[PBE] copper indium oxide in P4mm, no. 99, pressure: 4 GPa (remark: doubtful): longest O bond length in the first coordination shell = 2.330 Å
[r²SCAN] Ge1 O4 Si1 in P2_1/c, no. 14, biaxial ε_∥ = +0.75%, (001) plane: longest O bond length in the first coordination shell = 1.902 Å, (001) out-of-plane strain = -0.403 %
[PBEsol] Co1 Ni3 O4 in P2/m, no. 10, under uniaxial strain of +1.5% in the [100] direction: longest O bond length in the first coordination shell = 2.098 Å, mean ε_trans = -0.579 %
[PBE] SnWO5 in Pmn21, -3% biaxial strain in the (001) plane: longest O bond length in the first coordination shell = 2.178 Å, (001) out-of-plane strain = 3.895 %
[PBE] brookite (titanium dioxide), under uniaxial strain of -1% in the [001] direction: longest O bond length in the first coordination shell = 2.083 Å, mean ε_trans = 0.330 %
[PBEsol] silica in C2/c, no. 15, under uniaxial strain of -3% in the [010] direction: longest O bond length in the first coordination shell = 1.625 Å, mean ε_trans = -0.876 %
[PBEsol] O6 Pb2 Sn1 Ti1 in Pmm2, no. 25: longest O bond length in the first coordination shell = 2.140 Å
[r²SCAN] Hf1 O8 Ti3 in P2, no. 3, biaxial ε_∥ = +2%, (001) plane: longest O bond length in the first coordination shell = 2.190 Å, (001) out-of-plane strain = -1.668 %
[PBEsol] theta-alumina, biaxial ε_∥ = +1%, (001) plane: longest O bond length in the first coordination shell = 2.016 Å, (001) out-of-plane strain = -0.523 %
[PBEsol] Cd1 Mg1 O6 Sn2 in Pmn2_1, no. 31, biaxial ε_∥ = -1.5%, (001) plane: longest O bond length in the first coordination shell = 2.497 Å, (001) out-of-plane strain = 1.347 %
[PBEsol] La1 Nb2 O8 Y1 in C2, no. 5, biaxial ε_∥ = +4.5%, (010) plane: longest O bond length in the first coordination shell = 1.933 Å, (010) out-of-plane strain = -3.250 %
[PBEsol] Bi1 Hf2 K1 O6 in Pmm2, no. 25, under uniaxial strain of -1.5% in the [100] direction: longest O bond length in the first coordination shell = 2.688 Å, mean ε_trans = 0.364 %
[PBEsol] Mg2 O7 Zn5 in Cm, no. 8, biaxial ε_∥ = +1.2%, (001) plane: longest O bond length in the first coordination shell = 1.993 Å, (001) out-of-plane strain = -1.069 %
[LDA] Ge1 O6 Si2 in C222, no. 21, under uniaxial strain of +3% in the [001] direction: longest O bond length in the first coordination shell = 1.723 Å, mean ε_trans = -1.326 %
[PBEsol] Mg1 O2 Zn1 in Ima2, no. 46: longest O bond length in the first coordination shell = 1.989 Å
[PBE] CoSO4 in Cmcm: longest O bond length in the first coordination shell = 1.515 Å
[PBEsol] Ge1 O8 Si3 in Cmmm, no. 65, biaxial ε_∥ = +2.4%, (001) plane: longest O bond length in the first coordination shell = 1.955 Å, (001) out-of-plane strain = -1.196 %
[PBEsol] titanium orthosilicate in Cmmm, no. 65, under uniaxial strain of +4.5% in the [001] direction: longest O bond length in the first coordination shell = 1.970 Å, mean ε_trans = -1.355 %
[PBEsol] scandium aluminate in Cm, no. 8, under uniaxial strain of -1.2% in the [001] direction: longest O bond length in the first coordination shell = 2.143 Å, mean ε_trans = 0.374 %
[r²SCAN] Ba2 Cd1 Ge1 O5 in Pmm2, no. 25, pressure: 3 GPa: longest O bond length in the first coordination shell = 2.171 Å, volume strain ε_V = -3.430 %
[PBEsol] GaAl3O6 in Pm, +2.4% biaxial strain in the (001) plane: longest O bond length in the first coordination shell = 2.053 Å, (001) out-of-plane strain = -1.399 %
[rev-vdW-DF2] WMoO6 in P21/m, +0.75% biaxial strain in the (001) plane: longest O bond length in the first coordination shell = 2.065 Å, (001) out-of-plane strain = -1.130 %
[PBEsol] Al1 Ga1 In2 O6 in Cm, no. 8, biaxial ε_∥ = -0.75%, (001) plane: longest O bond length in the first coordination shell = 1.867 Å, (001) out-of-plane strain = 0.518 %
[r²SCAN] Ba1 O6 Sr1 Zr2 in Cmcm, no. 63: longest O bond length in the first coordination shell = 2.109 Å
[PBEsol] CoMnV2O7 in C2, -1.5% uniaxial strain along [010]: longest O bond length in the first coordination shell = 2.259 Å, mean ε_trans = 0.451 %
[PBEsol] Ge3 O8 Sn1 in P2, no. 3, under uniaxial strain of -1% in the [001] direction: longest O bond length in the first coordination shell = 2.104 Å, mean ε_trans = 0.315 %
[PBE] Mg5 O6 Zn1 in C2/m, no. 12, biaxial ε_∥ = -1%, (001) plane: longest O bond length in the first coordination shell = 2.170 Å, (001) out-of-plane strain = 0.642 %
[PBEsol] Cu3 In2 O6 Sc1 in C2/m, no. 12, biaxial ε_∥ = +1.6%, (001) plane: longest O bond length in the first coordination shell = 1.819 Å, (001) out-of-plane strain = -1.052 %
[PBEsol] sinoite (disilicon dinitride oxide), biaxial ε_∥ = +2%, (100) plane: longest O bond length in the first coordination shell = 1.631 Å, (100) out-of-plane strain = -0.926 %
[PBE] β-gallium oxide in C2/m, no. 12, under uniaxial strain of +2% in the [010] direction: longest O bond length in the first coordination shell = 2.139 Å, mean ε_trans = -0.543 %
[PBE] Cd1 O6 Zn5 in Cm, no. 8, biaxial ε_∥ = -4.5%, (010) plane: longest O bond length in the first coordination shell = 2.186 Å, (010) out-of-plane strain = 5.478 %
[r²SCAN] Ge1 O8 Ti1 Zr2 in Cm, no. 8, pressure: 15 GPa: longest O bond length in the first coordination shell = 2.128 Å, volume strain ε_V = -8.014 %